Simulation summary

| crystal | case | theory | d(Ge–Si) for the bond to the leaving group [Å] |
|---|---|---|---|
| INT2 for Ge–Si cleavage by HF in the SiGe cluster model Ge(SiH₃)(OH)F-SiH₃ in aqueous solution | 3 further explicit waters, etchant at 1 mol/L, associative path; at this point: with the bond broken and a new group on the center | B3LYP-D4/C-PCM | 4.106 |